Task: estimate the r²SCAN result for GeLu12O42SiZr10 in Cm.
Answer: density 6.24 g/cm³, energy above competing phases 120 meV/atom and cohesive energy 7.17 eV/atom

Task: estimate the r²SCAN result for Hf5InLa3S10Se3 in C2/m.
Answer: density 6.13 g/cm³, energy above competing phases 13 meV/atom, cohesive energy 5.69 eV/atom and states at Fermi level 0.26 per eV per atom

Task: estimate the r2SCAN+rVV10 result for Cd6Sb2Te4Zn in P21/c.
Answer: density 6.01 g/cm³, energy above competing phases 20 meV/atom and cohesive energy 2.27 eV/atom

Q: What does r2SCAN+D4 give for Br4Nb3Te2 in P-1?
A: The density is 5.82 g/cm³ and the energy above competing phases is 141 meV/atom.

Task: estimate the r2SCAN+rVV10 result for CdO3Ra2 in Cmc21.
Answer: density 8.20 g/cm³, energy above competing phases 49 meV/atom and cohesive energy 4.33 eV/atom

Q: What does r²SCAN give for Cd13Li2PbSe16 in I-42m?
A: The density is 5.36 g/cm³, the energy above competing phases is 39 meV/atom and the cohesive energy is 2.64 eV/atom.

Q: What does r²SCAN give for Cs2ZnTe2 in Ibam?
A: The density is 4.49 g/cm³, the energy above competing phases is -52 meV/atom and the cohesive energy is 2.56 eV/atom.

Task: estimate the GGA-PBEsol result for B16Mg7Tm in P6/mmm.
Answer: density 3.64 g/cm³, energy above competing phases 20 meV/atom and states at Fermi level 0.23 per eV per atom

Q: What does GGA-PBEsol give for CsHf8N16Zr4 in R-3m?
A: The density is 7.69 g/cm³, the energy above competing phases is 76 meV/atom and the states at Fermi level is 0.25 per eV per atom.

Q: What does r²SCAN give for AsSTa8 in Pmma (NM calculation)?
A: The density is 14.39 g/cm³, the cohesive energy is 7.28 eV/atom and the states at Fermi level is 0.665 per eV per atom.

Q: What does r²SCAN give for Mo3NPt in Pm-3m?
A: The density is 12.16 g/cm³, the energy above competing phases is 65 meV/atom, the cohesive energy is 5.76 eV/atom and the states at Fermi level is 0.73 per eV per atom.

Q: What does r²SCAN give for B3InTa3 in Imma?
A: The density is 12.40 g/cm³, the cohesive energy is 7.05 eV/atom and the states at Fermi level is 0.29 per eV per atom.

Q: What does r²SCAN give for GdMoO16Zr6 in I422?
A: The density is 6.46 g/cm³, the energy above competing phases is 68 meV/atom and the cohesive energy is 7.16 eV/atom.

Q: What does r2SCAN+rVV10 give for Ba3O2Te in I4/mmm?
A: The density is 5.54 g/cm³, the energy above competing phases is 33 meV/atom and the cohesive energy is 5.05 eV/atom.

Task: estimate the r²SCAN result for AlCaO4Rh in Pnma.
Answer: density 5.46 g/cm³, energy above competing phases 46 meV/atom and cohesive energy 5.66 eV/atom

Task: estimate the r²SCAN result for Co3FeGe4Ta4 in P-43m.
Answer: density 11.29 g/cm³, energy above competing phases 41 meV/atom, cohesive energy 5.90 eV/atom and states at Fermi level 0.14 per eV per atom

Q: What does r2SCAN+rVV10 give for Cs6F34NbO2Ta5 in P1?
A: The density is 4.92 g/cm³, the energy above competing phases is 35 meV/atom and the cohesive energy is 5.28 eV/atom.

Task: estimate the r²SCAN result for GaN4PZn2 in Pm.
Answer: density 5.60 g/cm³, energy above competing phases 16 meV/atom and cohesive energy 4.13 eV/atom

Q: What does r²SCAN give for K2Nb6P3S6 in P63/mcm?
A: The density is 4.59 g/cm³, the energy above competing phases is 12 meV/atom, the cohesive energy is 5.33 eV/atom and the states at Fermi level is 0.17 per eV per atom.

Task: estimate the r²SCAN result for As8Au2CuLa4 in C2.
Answer: density 7.54 g/cm³, energy above competing phases 64 meV/atom, cohesive energy 4.25 eV/atom and states at Fermi level 0.35 per eV per atom

Task: estimate the r2SCANh result for As2Se3Tb4 in Cm.
Answer: density 6.91 g/cm³ and energy above competing phases 17 meV/atom

Q: What does r²SCAN give for TiFeCuSb in F-43m?
A: The density is 8.21 g/cm³, the cohesive energy is 3.97 eV/atom and the states at Fermi level is 0.312 per eV per atom.

Q: What does r2SCAN+rVV10 give for Ac2SbTe in P4/mmm?
A: The density is 7.71 g/cm³, the energy above competing phases is 8 meV/atom, the cohesive energy is 4.92 eV/atom and the states at Fermi level is 0.37 per eV per atom.

Task: estimate the r2SCAN+rVV10 result for HfRaTe3 in Cmcm.
Answer: density 7.59 g/cm³, energy above competing phases 38 meV/atom and cohesive energy 4.52 eV/atom

Q: What does r²SCAN give for Cd4Zn12Se15 in I-43m?
A: The density is 5.52 g/cm³, the energy above competing phases is 28 meV/atom and the cohesive energy is 2.71 eV/atom.

Task: estimate the r²SCAN result for Cu5S3 in C2/m (NM calculation).
Answer: density 5.38 g/cm³, cohesive energy 3.76 eV/atom and states at Fermi level 0.367 per eV per atom

Q: What does r²SCAN give for Co2Ga2Ta3 in I4/mmm?
A: The density is 12.54 g/cm³, the energy above competing phases is 272 meV/atom, the cohesive energy is 5.65 eV/atom and the states at Fermi level is 0.51 per eV per atom.

Task: estimate the r2SCAN+rVV10 result for Ag2HgSnTe4 in I-42m.
Answer: density 6.51 g/cm³, energy above competing phases 20 meV/atom and cohesive energy 2.71 eV/atom

Task: estimate the r²SCAN result for AlCsGeO4 in P21.
Answer: density 4.07 g/cm³, energy above competing phases 13 meV/atom and cohesive energy 5.25 eV/atom

Task: estimate the r²SCAN result for Cu3MgSc4 in Im-3m.
Answer: density 4.50 g/cm³, energy above competing phases 76 meV/atom, cohesive energy 3.83 eV/atom and states at Fermi level 0.66 per eV per atom

Task: estimate the GGA-PBEsol result for AsC2Na3 in R-3m.
Answer: density 2.36 g/cm³, energy above competing phases 29 meV/atom and states at Fermi level 0.21 per eV per atom

Q: What does r²SCAN give for Al3FeTa2 in P63/mmc?
A: The density is 9.32 g/cm³, the energy above competing phases is -40 meV/atom, the cohesive energy is 5.58 eV/atom and the states at Fermi level is 0.36 per eV per atom.